When P replacing Al at the Σ3 (112) symmetric tilt boundary about [1$\bar{1}$0] in Cu3Au-type Al$_3$Sc (substitutional at the most open Al site, one solute per 1.64 nm²) is calculated with r²SCAN (remark: not checked against measurements), the solute binding energy relative to a substitutional site in bulk Al$_3$Sc, negative if bound is -0.46 eV.